Simulation summary

Within transition-state theory on HSE06-D3(BJ)//r²SCAN+rVV10, MoOCl4 adsorbed on amorphous SiO$_{2}$ surface with a Si-CH$_{3}$ density of 4.1 nm⁻² (1.45 nm² surface unit cell, gas-phase pressure of 10 Pa) (remark: not checked against measurements; one patch of a glass that a learned potential made; the slab may have a lower form) is found to have a log10(θ) at adsorption-desorption equilibrium for the intact molecule, 250 °C, reactions ignored of -5.8. BuOH adsorbed on amorphous Si2N2O with 1.7 NH2, 3.4 OH and 3.4 NH per nm² (not dissociated, surface concentration 0.85E14 cm-2) was studied in r²SCAN+rVV10 (remark: not checked against measurements; one small patch, and a learned potential made the glass; the surface is metastable, as it has a lower form), where its adsorption energy (negative if bound) equals -1.13 eV. Within HSE, a Si dangling bond (backed by three C) with B in place of the Si near the interface of SiO2 on the polar faces of 4H-SiC (0.8 Å into the 4H-SiC from interface 1, the Si face, (0001), of 4H-SiC against SiO2) (remark: one site in one model) is found to have a net magnetic moment (spin only) in charge state -2 of 0.00 μB, a minimum bond length at the B atom (B–C bond), charge state -2 of 1.698 angstrom and an IAO partial charge on B (charge state -2) of -0.25 e. gaseous WCl5(OH2) (name: aquapentachlorotungsten) was studied in ωB97M-V//ωB97X-D3(BJ) (remark: not checked against measurements), where its E(neutral) − E(anion) with both at the neutral equilibrium geometry equals 3.20 eV, its adiabatic electron affinity equals 3.53 eV and its E(neutral) − E(anion) at the anion's equilibrium geometry equals 3.82 eV. Within r²SCAN, interstitial H near the Si$_{0.75}$Ge$_{0.25}$/Si(001) interface, with the Si$_{0.75}$Ge$_{0.25}$ pseudomorphic (1.3 Å into the Si0.75Ge0.25 from interface 1, bonded to 2 Si at charge +1, bonded to 1 Si at charge -1, Fermi level at the VBM of Si0.75Ge0.25, against H2 molecules) (remark: one site in one model; its depth differs with its charge; not checked against measurements) is found to have an E$_{form}$(q = +1) of 1.32 eV. Within scalar-relativistic LDA, the isolated neutral Ni–Zn diatomic system (most stable electronic state found, E = 0 for the dissociated atoms) (remark: not checked against measurements) is found to have an interaction energy ΔE$_{int}$ at 2 Å of -1.063 eV and an interaction energy ΔE$_{int}$ at 2.2 Å of -1.199 eV. Within DD-PBE0, N on O's site in amorphous In-Ga-Zn oxide (In:Ga:Zn = 2:1:2) (at an O site originally bonded to Zn at 2.01 Å, In at 2.08 Å, In at 2.19 Å, In at 2.24 Å, Fermi level at the conduction band minimum, against ½N2 and ½O2) (remark: a learned potential made the glass; not checked against measurements, and a related check on crystals missed; a single hole may be bound too weakly; one site in one model) is found to have an E$_{form}$, charge state 0 of 4.83 eV. the gas-phase ion-pair formation e⁻ + MoOCl(NMe2) → MoO(NMe2)⁺ + Cl⁻ + e⁻ was studied in r²SCAN-D4//ωB97X-D3(BJ) (remark: not checked against measurements; a ground state's spin is unsure), where its thermochemical threshold E$_{th}$(0 K) equals 8.16 eV. the gas-phase reaction B(NMe2)(OiPr)2 → B(NMe2)(OiPr) + OiPr was studied in PBE0-D3(BJ) (remark: not checked against measurements), where its ΔH$_{diss}$(298 K) of the bond equals 511.0 kJ mol⁻¹ and its reaction entropy at 298 K and 1 bar equals 213 J/(mol K). Within G0W0@r²SCAN + r²SCAN relaxation energies, a chlorine interstitial ($\mathrm{Cl_{i}}$) in sellaite (MgF$_{2}$) (remark: a lower state may be missing; the guest may have taken a host atom's site; a charge may not be stable; an unsure finite-size correction; the carriers may be the host's own; the host's gap may be too narrow; not converged with the cell's size; not checked against measurements) is found to have a (3+/2+) defect level above the top of the valence band of 1.77 eV. Within LAK ΔSCF on r²SCAN geometries, an O atom (of a hydroxyl; neighbours Zn at 2.01 Å (which has 4 O), Zn at 2.12 Å (4 O), In at 2.14 Å (5 O); H at 1.011 Å; 1.01 Å from the defect) at interstitial H (charge +1; as a hydroxyl; nearest metals Zn at 2.3 Å, Zn at 2.4 Å, Zn at 2.4 Å, In at 2.5 Å and Zn at 2.6 Å) in amorphous 1:1:4 indium-gallium-zinc oxide (remark: a learned potential made the glass; includes a lasting rearrangement of the glass; without the cell's charged background, about 0.2 eV higher per unit of positive charge) is found to have an O 1s XPS binding energy shift vs. the mean over O atoms in the defect-free film of 1.57 eV. Within ωB97M-V//ωB97X-D3(BJ), gaseous Ir(CO)(PH3) (name: carbonyl(phosphine)iridium) (remark: not checked against measurements; unsure, as CCSD(T) disagrees; includes a large, rough spin-orbit shift) is found to have an E(neutral) − E(anion) with both at the neutral equilibrium geometry of 0.42 eV and an adiabatic electron affinity of 0.86 eV. Within GGA-PBEsol, complex of one Al atom on an Rh site and one Rh vacancy in AlRh [Pm$\bar{3}$m] (remark: the same calculation in r2SCAN missed its lab check on diffusion in compounds) is found to have a diffusion barrier of 3.56 eV and an activation enthalpy of diffusion, ΔH$_{f}$ + ΔH$_{m}$, at stoichiometry and 300 °C of 7.42 eV. A Zn atom (bonded to 4 O at 1.89 to 2.12 Å) in amorphous In-Ga-Zn oxide (In:Ga:Zn = 2:2:1) (defect-free, quenched sample 2) was studied in r²SCAN with semicore states (remark: such values missed their lab check; a learned potential made the glass; the sign means little, as η is near 1), where its C_Q (e²qQ/h) of ⁶⁷Zn equals -20.8 MHz. Within r²SCAN, the carbon-fluorine pair ($\mathrm{C_{i}}$–$\mathrm{F_{i}}$) in diamond cubic Si [Fd$\bar{3}$m] (Cs geometry, charge q = 0) is found to have a F–Si bond length at the defect (64-site supercell, single k-point) of 1.652 angstrom, a C–Si separation averaged over 2 neighbours of the defect's carbon atom (64-site supercell, single-k-point sampling) of 1.813 angstrom and a net μ$_{spin}$ of 1 μB. Within RPBE//rev-vdW-DF2, SiF4 adsorbed on Ru/Si-terminated CsCl-type RuSi(110) (remark: the same calculation in rev-vdW-DF2 missed its lab check) is found to have an adsorption energy E$_{ads}$ (negative = bound) of 0.10 eV and a formation energy E$_{f}$ with respect to gaseous HF, SiH$_{4}$ and H$_{2}$ of -4.53 eV. Within rev-vdW-DF2, epitaxial Pt strained to the in-plane lattice of Au(111) (remark: the same calculation in r2SCAN+rVV10 missed its lab check on wetting) is found to have a formation energy per atom of monolayer 1 relative to the unstrained bulk metal (negative = wetting) of 0.46 eV, an incremental formation energy per atom of layer 2 vs. unstrained bulk metal of 0.23 eV, an incremental formation energy per atom of layer 3 vs. unstrained bulk metal of 0.01 eV, a surface energy change Δγ at 1 ML, with the film metal referenced to its bulk of 0.99 J/m² and an energy change per atom on swapping the first monolayer with the substrate's outermost layer of -0.31 eV. Within GGA-PBEsol, O diffusion along the Σ3 (110) twist grain boundary in bcc Mo (remark: the same calculation in r2SCAN missed its lab check) is found to have an interstitial O migration energy along [1$\bar{1}$2] of 0.94 eV and an interstitial O migration energy along [1$\bar{1}$$\bar{1}$] of 0.99 eV. Within dielectric-dependent range-separated hybrid r²SCAN, monolayer 1T-ZrS$_{2}$ (free-standing) containing O$_{2}$_S (remark: the same atoms are lower as another defect; one charge is never the lowest in HSE06 (negative U); such values missed their lab check) is found to have a (2+/1+) defect level above the top of the valence band of 0.63 eV, a (2+/1+) defect level below the bottom of the conduction band of 2.23 eV and a charge-state transition energy E(+2/+1) on the absolute vacuum scale of -6.88 eV. the breaking of the Si-O bond in a cluster model of SiO$_{2}$, Si(OSiH$_{3}$)(OH)F-OSiH$_{3}$, on reaction with F⁻ in the aqueous phase (with 3 extra explicit water molecules and 1 M etchant, via an associative route) was studied in ωB97M-V/C-PCM//B3LYP-D4 (remark: this method missed its lab check), where its ΔG(separated reactants → reactant complex) at 25 °C equals 16.5 kJ mol⁻¹, its ΔG of TS1 for Si-F bond formation at 25 °C with respect to the separate reactants equals 24.7 kJ mol⁻¹, its relative Gibbs energy of the intermediate adduct (25 °C, separated reactants taken as zero) equals -4.4 kJ mol⁻¹, its ΔG of TS2 vs. separated reactants (Si–O cleavage, 25 °C) equals 61.9 kJ mol⁻¹ and its free energy of the product complex with respect to the isolated reactants at 25 °C equals 12.1 kJ mol⁻¹. removal of one neutral bromine atom from gaseous SiOClBr⁻ to leave SiOCl⁻ was studied in ωB97M-V//ωB97X-D3(BJ) (remark: not checked against measurements), where its ΔE$_{diss}$(0 K) equals 2.18 eV. Within LAK, Ti2ReB2 [P4/mbm] (r2SCAN structure) is found to have a ρ₀λ product along a (constant mean free path approximation) of 29.2 ×10⁻¹⁶ Ω m², a resistivity–mean free path product for transport along c, constant-λ approximation of 10.9 ×10⁻¹⁶ Ω m² and a ratio λ/⟨σ⟩ of mean free path to direction-averaged conductivity (constant λ) of 18.8 ×10⁻¹⁶ Ω m². Within scalar-relativistic r²SCAN, the isolated neutral H–Ru diatomic system (spin-polarized (unrestricted), lowest state found) is found to have a net unpaired electron count at an internuclear distance of 0.25 Å of 3, a net unpaired electron count at an internuclear distance of 0.3 Å of 3, a net unpaired electron count at an internuclear distance of 0.35 Å of 3, a net unpaired electron count at an internuclear distance of 0.4 Å of 3, a net unpaired electron count at an internuclear distance of 0.45 Å of 3 and a net unpaired electron count at an internuclear distance of 0.5 Å of 3. the second transition state in the aqueous cleavage of the Si-H bond of Si(GeH3)2(OH)-H (a cluster model of SiGe) by HF (3 further explicit waters, etchant at 1 mol/L, associative path; at this point: Si-H breaks and H transfer) was studied in ωB97M-V/SMD//B3LYP-D4, where its Si-H Wiberg bond order (bond to the leaving group) equals 0.37, its intrinsic atomic orbital (IAO) charge on the Si center equals 1.06 e and its IAO charge on the leaving H equals -0.28 e. Tricarbonyl(2,3-dimethylbutadiene)ruthenium adsorbed on a full inhibitor layer of bis(dimethylamino)dimethylsilane (bound by SiMe2(NMe2)2 → SiC6H17N2* + ½ H2; 1.9 per nm²), less one molecule per cell, on bare ruthenium(0001) (1.57 nm² surface unit cell, gas-phase pressure of 10 Pa) was studied in transition-state theory on rev-vdW-DF2//r²SCAN+rVV10 (remark: not checked against measurements; with estimated vibrations), where its log10(θ) at adsorption-desorption equilibrium for the intact molecule, 250 °C, reactions ignored equals 0.0. Within LAK with a full core hole on r²SCAN geometries, an O atom (neighbours Ga at 1.79 Å (which has 4 O), Ga at 1.79 Å (4 O)) in non-crystalline Ga$_{2}$O$_{3}$ (no defects, quench #2, broadening = 1 eV, energy calibrated to expt. ZnO peak) (remark: such values missed their lab check; a learned potential made the glass) is found to have an O K-edge absorption onset at a cross section of 0.25 Mb of 531.85 eV, a center of gravity of the O K-edge absorption from 528 to 548 eV of 538.82 eV, a X-ray absorption peak energy E$_{p}$ (O K edge, 1st of 3 peaks) of 533.9 eV, an O K-edge NEXAFS peak energy (2nd peak out of 3) of 539.1 eV and an O K-edge photoabsorption peak location (no. 3 of 3) of 543.5 eV. Within ωB97X-D3(BJ), the transition state of the gas-phase protolysis Ir(acac)(CO)2 + N2H4 → Ir(NH2NH)(CO)2 + Hacac (singlet path; Hacac: acetylacetone (enol), acac: acetylacetonate) is found to have a r(H–O) for the bond being formed of 0.99 angstrom and a forming-bond H-O Mayer BO of 0.82. Within RPBE on rescaled r²SCAN geometries, O trapped at a vacancy of Al in TiAl3 [I4/mmm] (the lowest of the inequivalent Al sites, O next to 2 Al and 2 Ti) (remark: not checked against measurements) is found to have a binding energy of interstitial oxygen to the vacancy excluding ZPE (positive for attraction) of 1.27 eV and a trapping energy of interstitial oxygen at the vacancy (positive if trapping is favourable, including r2SCAN zero-point energy) of 1.27 eV. gaseous MnI(CO) (name: carbonyliodomanganese) was studied in ωB97M-V//ωB97X-D3(BJ) (remark: not checked against measurements), where its VIE equals 7.56 eV and its adiabatic ionization energy (AIE) equals 7.05 eV. Within r²SCAN-D4//ωB97X-D3(BJ), the gas-phase dissociative electron attachment e⁻ + C2H4 → C2H3⁻ + H (parent molecule: ethylene) (remark: not checked against measurements) is found to have a thermochemical threshold E$_{th}$(0 K) of 4.01 eV. Within PBEsol + transition-state theory with r²SCAN vibrations, TiSi$_{2}$ [Cmcm] (exactly stoichiometric) (remark: the same calculation in r2SCAN missed its lab check on diffusion in compounds; leaves out a mechanism that could be faster; a lower path may exist) is found to have an activation energy for net-transport (not tracer) diffusion of Ti along the b axis at 300 °C of 5.27 eV, a base-10 logarithm of the net-transport diffusion coefficient of titanium along [010], as distinct from its tracer value, in cm²/s at 100 °C of -69.1, a base-10 logarithm of the net-transport diffusion coefficient of titanium along [010], as distinct from its tracer value, in cm²/s at 300 °C of -44.3 and a base-10 logarithm of the net-transport diffusion coefficient of titanium along [010], as distinct from its tracer value, in cm²/s at 400 °C of -37.4. Rh(CH$_{2}$CHCH$_{2}$)$_{2}$* dissociation into Rh(CH$_{2}$CHCH$_{2}$)* and CH$_{2}$CHCH$_{2}$* on Rh(111) was studied in RPBE//rev-vdW-DF2 (remark: this method puts whole depositions too far uphill), where its ΔE$_{rxn}$ (species adsorbed separately) equals -0.44 eV.